PBEsol run on rhombohedral IrCo (R-3m, No. 166), (0001) in-plane biaxial strain of -0.5% finished: net spin moment = 0.00 μB/atom
PBEsol run on tetragonal BaPbHf2O6 (P4/mmm, No. 123) (remark: doubtful) finished: electron band mass = 0.83 m_0
r2SCAN run on monoclinic ordered Mg0.5Zn0.5O (Cm, No. 8), uniaxially strained by -1.2% along [010] finished: electron band mass = 0.30 m_0
PET-OMat-S (machine-learned potential) run on orthorhombic TiTa (Cmmm, No. 65) finished: average volume per atom = 17.7 Å3/atom
MACE-MPA-0 (machine-learned potential) run on monoclinic KRuHf2O6 (C2/m, No. 12) finished: average volume per atom = 15.0 Å3/atom
PET-OMAD-S (machine-learned potential) run on rhombohedral Ag6InAuS4 (R-3, No. 148) finished: average volume per atom = 19.4 Å3/atom
PBE run on monoclinic Sc2YLuO6 (Pm, No. 6) finished: orientationally averaged effective hole mass (harmonic average) = 0.928 m_0
LDA (VWN) run on cubic AgCuPdSn (F-43m, No. 216), at the lattice parameters of AgCuNiSn finished: DOS near EF (about ±0.2 eV) = 0.297 states/eV per atom, average vF = 11.04 10⁵ m/s
r2SCAN run on cubic LaFe7O12 (Im-3, No. 204) finished: net spin moment = 0.25 μB/atom
PBEsol run on rhombohedral YLuO3 (R3c, No. 161), uniaxially strained by +0.75% along [11-20] finished: a-axis length = 5.681 Å, lattice parameter c = 14.79 Å, volumetric mass density = 7.478 g/cm³, average nearest-neighbor distance = 2.185 Å, smallest first-neighbour distance of lutetium = 2.173 Å, maximum first-shell bond length around lutetium = 2.291 Å
rSCAN run on monoclinic Sn4PbGeS6 (C2/m, No. 12) (remark: doubtful: it includes the strain energy of another functional's geometry) finished: ΔEf = -0.40 eV/atom
PW91 run on ZrSeTe, sheet finished: work function Φ = 4.95 eV